First-principles data

crystal & space group & case & theory & remark & Cr-B bond length (4 nearest B atoms) [Å] & Cr–B bond-stretching stiffness for each of the 4 B atoms closest to Cr [eV/Å²] & Cr-As bond length (6 nearest As atoms) [Å] & Cr–As bond-stretching stiffness for each of the 6 As atoms closest to Cr [eV/Å²] \\
\hline
cubic BAs & F-43m & interstitial Cr, neutral & DFT (PBEsol) & from a small supercell, whose images affect the defect strongly & 2.09 & 3.8 & 2.48 & 6.2 \\